Calculated properties

A neutral missing Au atom (VAu) in ZrAuCu4 (F-43m) (simulation box of 24 atoms) was studied in vdW-DF2, where its density of states within about 0.4 eV of the Fermi level equals 0.519 states/eV per atom.
Within BEEF-vdW, Mo2Co3Si4 (Imm2) is found to have a density of states within about 0.4 eV of the Fermi level of 0.699 states/eV per atom.